DFT results

According to HSE06 on r2SCAN+rVV10 geometries, polar orthorhombic (Pca21) HfO2 with Al on 6.25% of the cation sites and compensating vacancies on 1.56% of the O sites (clamped to the polar phase's (001) plane at 0% biaxial strain, in its own lowest orientation, one quasi-random Hf30Al2O63 cell) (remark: not checked against measurements) has a top of the occupied states relative to that of the polar orthorhombic Pca2_1 film, anion-aligned of 0.00 eV and a conduction band minimum relative to that of the polar Pca21 film (aligned at the anions) of 0.00 eV.

At the HSE06 on r2SCAN+rVV10 geometries level, HfO$_2$ with the antipolar Pbca structure (epitaxially strained to the (001) plane of the polar phase at +2% biaxial strain, in its own lowest-energy orientation) (remark: not checked against measurements) shows a top of the occupied states relative to that of the polar orthorhombic Pca2_1 film, anion-aligned of -0.13 eV and a conduction band minimum relative to that of the polar Pca21 film (aligned at the anions) of -0.29 eV.

According to HSE06 on r2SCAN+rVV10 geometries, Gd-substituted Pbca Hf$_{0.5}$Zr$_{0.5}$O$_2$ (antipolar orthorhombic), Gd/(all cations) = 6.25%, compensating O vacancy site fraction = 1.56% (-2% biaxial strain relative to the polar phase's (111) plane, lowest-energy orientation for this phase, one Hf$_{15}$Zr$_{15}$Gd$_2$O$_{63}$ SQS cell) (remark: not checked against measurements; 4f levels left out) has a top of the occupied states relative to that of the polar orthorhombic Pca2_1 film, anion-aligned of -0.08 eV and a conduction band minimum relative to that of the polar Pca21 film (aligned at the anions) of -0.03 eV.

According to HSE06 on r2SCAN+rVV10 geometries, polar orthorhombic (Pca21) HfO2 with Ca on 3.12% of the cation sites and compensating vacancies on 1.56% of the O sites (clamped to the polar phase's (001) plane at +1% biaxial strain, in its own lowest orientation, one quasi-random Hf31CaO63 cell) (remark: not checked against measurements) has a top of the occupied states relative to that of the polar orthorhombic Pca2_1 film, anion-aligned of -0.02 eV and a conduction band minimum relative to that of the polar Pca21 film (aligned at the anions) of 0.03 eV.

According to HSE06 on r2SCAN+rVV10 geometries, monoclinic HfO$_2$ (P21/c) alloyed with Ce at 6.25% of the metal sites (+1% biaxial strain relative to the polar phase's (111) plane, lowest-energy orientation for this phase, one Hf$_{30}$Ce$_2$O$_{64}$ SQS cell) (remark: not checked against measurements; the monoclinic phase is strongly distorted) has a top of the occupied states relative to that of the polar orthorhombic Pca2_1 film, anion-aligned of -0.20 eV and a conduction band minimum relative to that of the polar Pca21 film (aligned at the anions) of -0.12 eV.

At the HSE06 on r2SCAN+rVV10 geometries level, Al-substituted polar orthorhombic Hf$_{0.5}$Zr$_{0.5}$O$_2$ with Al on 6.25% of cation sites and 1.56% of the O sites vacant to compensate it (+1% biaxial strain relative to the polar phase's (111) plane, lowest-energy orientation for this phase, one Hf$_{15}$Zr$_{15}$Al$_2$O$_{63}$ SQS cell) (remark: not checked against measurements) shows a top of the occupied states relative to that of the polar orthorhombic Pca2_1 film, anion-aligned of 0.00 eV and a conduction band minimum relative to that of the polar Pca21 film (aligned at the anions) of 0.00 eV.

At the HSE06 on r2SCAN+rVV10 geometries level, Hf$_{0.5}$Zr$_{0.5}$O$_2$ with the antipolar Pbca structure (+1% biaxial strain relative to the polar phase's (111) plane, lowest-energy orientation for this phase, one Hf$_{16}$Zr$_{16}$O$_{64}$ SQS cell) (remark: not checked against measurements) shows a top of the occupied states relative to that of the polar orthorhombic Pca2_1 film, anion-aligned of -0.10 eV and a conduction band minimum relative to that of the polar Pca21 film (aligned at the anions) of -0.20 eV.

At the HSE06 on r2SCAN+rVV10 geometries level, Ba-doped tetragonal (P42/nmc) ZrO$_2$ with Ba on 3.12% of cation sites and compensating vacancies on 1.56% of O sites (-3% biaxial strain relative to the polar phase's (111) plane, lowest-energy orientation for this phase, one Zr$_{31}$BaO$_{63}$ SQS cell) (remark: not checked against measurements; the tetragonal cell is distorted, and is tetragonal only on average) shows a top of the occupied states relative to that of the polar orthorhombic Pca2_1 film, anion-aligned of -0.17 eV and a conduction band minimum relative to that of the polar Pca21 film (aligned at the anions) of 0.16 eV.